r2SCAN+rVV10 run on rhombohedral Pb2CdSnTe4 (#160), Pb_Te× (next to 3 Pb and 3 Sn), 32-atom cell, μi = μi(pure element) finished: defect formation enthalpy ΔHf = 1.78 eV
r²SCAN run on (101)-oriented tetragonal Hf4CuGa surface (#124), film thickness 4.0 Å finished: E_surf = 1.93 J/m^2